First-principles data

When NaCdAsO₄ (space group Pnma) is calculated with DFT-HSE06, the calculated E_gap is 4.06 eV.